Simulation summary

formula & space group & system & method & remark & result \\
\hline
Ni(PF$_{3}$) adsorbed on Ni-terminated δ-Ni$_{2}$Si(100) (axes b < a < c) & - & - & optB88-vdW//rev-vdW-DF2 & the same calculation in rev-vdW-DF2 missed its lab check & formation energy (reference phases: Ni(s), HF(g), PH$_{3}$(g), H$_{2}$(g)) -3.15 eV \\
wurtzite AlN with 25% Er on the cation sublattice & - & zero external stress, random alloy modelled by one Al$_{36}$Er$_{12}$N$_{48}$ SQS & DFT-LDA & - & c-axis longitudinal acoustic velocity with piezoelectric stiffening 7.35 km/s \\
BPSG (Si$_{28}$B$_{6}$P$_{4}$O$_{75}$ model, Si:B:P = 14:3:2) & - & reaction P=O + HF → P(F)-OH of one molecule with one P=O bond, lowest among the bonds of this kind examined & rev-vdW-DF2 on r2SCAN+rVV10 geometries & barely checked against measurements; the glass is a bond-switching model; probably about 0.2 eV too low, to judge by coupled cluster on molecules & ΔE‡ (relative to the separated gas molecule and glass) 0.14 eV \\
bond-switch-generated a-SiO$_{2}$ of normal density & - & one CH4 molecule, static geometry at the minimum-energy site of one simulation cell, centre 3.07 Å from the closest atom of the guest-free glass, closest contact H···O = 2.56 Å & r2SCAN+rVV10 & the glass is a bond-switching model & 7th highest harmonic vibrational wavenumber of the guest in the rigid glass 1320 1/cm; 8th highest harmonic vibrational wavenumber of the guest in the rigid glass 1320 1/cm; 9th highest harmonic vibrational wavenumber of the guest in the rigid glass 1310 1/cm; 10th highest harmonic vibrational wavenumber of the guest in the rigid glass 260 1/cm; 11th highest harmonic vibrational wavenumber of the guest in the rigid glass 230 1/cm; 12th highest harmonic vibrational wavenumber of the guest in the rigid glass 200 1/cm \\
(La,Ti):Hf$_{0.5}$Zr$_{0.5}$O$_{2}$, tetragonal P42/nmc, 6.25% La plus 3.12% Ti cation-site substitution with compensating vacancies on 1.56% of O sites & - & zero external stress, random alloy modelled by one Zr$_{15}$Hf$_{14}$La$_{2}$TiO$_{63}$ SQS & HSE06 on r2SCAN+rVV10 geometries & not checked against measurements & shift of the highest occupied level from its position in the polar Pca2_1 phase, using anion alignment -0.09 eV; E$_{CBM}$ − E$_{CBM}$(polar Pca21 phase), aligned at the anions 0.44 eV \\
interstitial N$_{2}$ molecule in Ga$_{2}$O$_{3}$ (amorphous) & - & void-adjacent site where it sits as molecular N$_{2}$ in charge state 0, neither N bonded to a metal, E$_{F}$ at the CBM, relative to N$_{2}$ gas & HISS & a learned potential made the glass; not checked against measurements; without dispersion; one site in one model & E$_{form}$, charge state 0 0.68 eV \\
(Ca, Sn)-codoped w-AlN with Ca on 12.5% and Sn on 12.5% of cation sites & - & zero stress, one Al$_{36}$Ca$_{6}$Sn$_{6}$N$_{48}$ special quasirandom structure (SQS), single-domain & HSE06 hybrid DFT & not checked against measurements & elastic constant C$_{11}$ 311 GPa; elastic constant C$_{12}$ 127 GPa; elastic constant C$_{13}$ 106 GPa; elastic constant C$_{33}$ 286 GPa; elastic constant C$_{44}$ 92 GPa \\
amorphous HfO$_{2}$ surface with OH at an areal density of 6.7 nm⁻² & - & surface Hf atom (bonded to 5 O, and to O and Cl of the adsorbate; 3.0 Å below the adsorbate-free surface's top heavy atom) beside reacted SOCl2 (split into ClO2S (with O from the slab, on Hf) and Cl (on Hf)), 0.84 nm⁻² coverage & HSE06 ΔSCF on r2SCAN+rVV10 geometries & its lab check passed, but had no case like this; one small patch, and a learned potential made the glass; other products may be lower; less sure for a transition metal in a compound & Hf 4f7/2 binding energy shift relative to the substrate peak 0.61 eV \\
isolated system of one neutral magnesium atom and one neutral tellurium atom & - & lowest electronic state found, relative to the separated-atom limit & scalar-relativistic ωB97M-V & not checked against measurements & pair potential V(r) at r = 0.6 Å 699.4 eV; pair potential V(r) at r = 0.7 Å 435.8 eV; pair potential V(r) at r = 0.8 Å 270.2 eV; pair potential V(r) at r = 0.9 Å 167.8 eV; pair potential V(r) at r = 1 Å 106.6 eV; pair potential V(r) at r = 1.1 Å 69.74 eV \\
gas-phase reaction Ga(triaz) → Ga + triaz & - & triaz: 1,3-diisopropyltriazenido & a collision-limit estimate on PBE0-D3(BJ) & not checked against measurements & log₁₀ of the upper-bound high-pressure-limit rate coefficient in s⁻¹ at 200 °C -18.3; log₁₀ of the upper-bound high-pressure-limit rate coefficient in s⁻¹ at 300 °C -12.1; log₁₀ of the upper-bound high-pressure-limit rate coefficient in s⁻¹ at 400 °C -7.8 \\
a free-standing (001) film of 12 cation layers cut from polar orthorhombic (Pca21) Hf0.5Zr0.5O2 & - & polar axis c, Hf and Zr in alternate planes, with 1 × (F⁻ added on the positive face and O replaced by F on the negative face) per 26 Å² cell & r2SCAN+rVV10 & not checked against measurements & ⟨d$_{bond}$⟩ in cation layer 1 from the P+ face 2.059 Å; ⟨d$_{bond}$⟩ in cation layer 2 from the P+ face 2.147 Å; ⟨d$_{bond}$⟩ in cation layer 3 from the P+ face 2.141 Å; ⟨d$_{bond}$⟩ in cation layer 4 from the P+ face 2.141 Å; ⟨d$_{bond}$⟩ in cation layer 5 from the P+ face 2.140 Å; ⟨d$_{bond}$⟩ in cation layer 6 from the P+ face 2.140 Å \\
aqueous species C$_{2}$H$_{4}$N$_{4}$ & - & singlet, protonated at ring N; ligand, in any protonation state: 3-amino-1,2,4-triazole & B3LYP-D4/C-PCM with no outer waters & - & N-H bond distance (most positive H) 1.018 Å; vibrational ZPE 200.9 kJ mol⁻¹ \\
orthorhombic Si$_{2}$N$_{2}$O (disilicon dinitride oxide) & Cmc2$_{1}$ & V$_\text{O}$, charge -1, spin 1/2, about C1 symmetry, nucleus: Si with 1 O at 1.63 Å and 3 N at 1.72 to 1.74 Å, 4.85 Å from the atom with the most spin & DD-PBE0 on HSE06 geometries & the isotropic part lacks core polarization & ²⁹Si isotropic hyperfine coupling constant -47.5 MHz; anisotropic part b of the silicon-29 hyperfine interaction (where A∥ = a + 2b) -1.90 MHz \\
the aqueous reaction HF + Nb(O)(OH)2(NHNb(O)(OH)2) → Nb(O)(OH)2(NH2) + Nb(O)F(OH)2 & - & undissociated molecules at 1 mol/L in pure water, no explicit solvent & ωB97M-V/C-PCM//B3LYP-D4 & checked against only a few measurements & Δ$_{r}$G(25 °C) -81.8 kJ mol⁻¹ \\
gas-phase ion-pair formation e⁻ + GaMe2(AsH3) → GaMe(AsH3)⁺ + CH3⁻ + e⁻ & - & - & B2GP-PLYP-D3(BJ)//ωB97X-D3(BJ) & not checked against measurements & reaction threshold energy from thermochemistry at 0 K 8.51 eV \\
AlN (aluminum nitride) & - & Cl$_\text{N}$, most favourable atomic arrangement for each defect charge & HSE06 hybrid DFT & not checked against measurements & minimum principal component of the elastic dipole tensor for q = 0 (positive = expansive) 12.0 eV; intermediate eigenvalue of the elastic dipole tensor in charge state 0 (positive for lattice expansion) 12.0 eV; largest eigenvalue of the defect force-dipole tensor at charge 0 (positive when the defect expands the lattice) 24.9 eV \\
aqueous cleavage of the In-O bond of In(OH)2(H2O)-OZn(OH)(H2O)2 (a cluster model of an oxide of In, Ga, Zn or Sn, such as IGZO or ITO) by oxalic acid & - & with 3 extra explicit water molecules and 1 M etchant, route where the new group first attaches to the metal & B3LYP-D4/C-PCM & this method missed its lab check; the metal has fewer neighbors than in many solids, so may react far more easily than its film; the metal may hold too few waters; ωB97M-V's barriers on metals are below measured ones; forms with a further bridge, which can be much lower, were left out & ΔG at 25 °C from the lower to the upper of the two points defining the ωB97M-V barrier 40.4 kJ mol⁻¹ \\
MgO (magnesium oxide) & - & Pt$_\text{Mg}$, most favourable atomic arrangement for each defect charge & r2SCAN meta-GGA & the supercell may bias an open shell's anisotropy; not checked against measurements & lowest eigenvalue of the elastic dipole tensor in charge state +1, with the Fermi level at the VBM (positive for lattice expansion) 3.0 eV; intermediate principal component of the defect elastic dipole in charge state +1, Fermi energy at the valence-band maximum, positive for a defect that expands the host 3.0 eV; highest principal component of the elastic dipole tensor, P$_{max}$ (charge state +1, Fermi level at the valence band maximum, positive for expansion of the host) 11.3 eV \\
a-InGaZnO$_{4}$ at a low density of 5.24 g/cm³ & - & Ga atom (bonded to 4 O; 3.98 Å from the defect) at an O vacancy (charge +2; the missing O was bonded to 1 In, 1 Ga and 1 Zn; nearest metals In at 2.5 Å, Zn at 2.7 Å, Ga at 2.8 Å, Zn at 3.0 Å and In at 3.1 Å) & LAK on r2SCAN geometries & such values missed their lab check; a learned potential made the glass & C_Q(⁷¹Ga) -17.7 MHz \\
Si at the (10$\bar{1}$2)[1$\bar{2}$10] symmetric tilt boundary in hexagonal close-packed Ru & - & substitutional at Ru site, 1.46 solute atoms/nm² & PBEsol + Landauer transport & the same calculation in r2SCAN missed its lab check on pure metals' clean boundaries; may not be converged & RA_doped − RA_clean 0.005 fΩ m²; specific resistance (resistance × area) 0.550 fΩ m²; mean probability of electron backscattering at the interface 48.8 %; areal Landauer conductance 0.8878 ×10¹⁵ S/m² \\
nitrogen substituted on the oxygen site at the 180° domain wall on (010) in ferroelectric Pca2_1 HfO$_{2}$ & - & tetragonal mode preserved across the wall, polar layers in registry, charge state -1, defect at (0.25, 0.75, 0.25) in the nonpolar parent cell, 3-fold coordinated O site, one defect per 53 Å² of wall, wall motion with O remaining inside its cation tetrahedron & LDA on r2SCAN+rVV10 geometries & not checked against measurements & intrinsic domain-wall motion barrier (no defect) for the same wall area 0.191 eV \\
an isolated pair of neutral In and Hf atoms & - & lowest electronic state found, relative to the separate atoms & scalar-relativistic MP2 & not checked against measurements & pair potential V(r) at r = 0.45 Å 5429.5 eV; pair potential V(r) at r = 1 Å 260.5 eV \\
Ti substituting for Si at the metastable form of the coincidence interface of C54 TiSi2(001) with N-terminated wurtzite AlN(000-1) & - & a single antisite atom per 0.79 nm², 4:9 in-plane cell ratio, misoriented by 0.1°, AlN strained 2.5%/1.9%, shortest axis taken as a and longest as c & r2SCAN meta-GGA & not checked against measurements; an idealized interface, with no sites tried inside the AlN; the clean interface may be only metastable & E$_{seg}$,min (from a substitutional site in bulk TiSi$_{2}$, negative if bound) -1.87 eV \\
β-silicon nitride & - & (Mg$_\text{Si}$ + P$_\text{Si}$) complex, charge -1, atom: Mg with 4 N at 1.93 to 1.98 Å, part of the defect & PBEsol ΔSCF on r2SCAN geometries & such values missed their lab check, which had only other elements; the frozen core may make Mg's shifts 10 to 20% too large & Mg 2p binding energy minus that of magnesium substituting for silicon in charge state -2 0.71 eV \\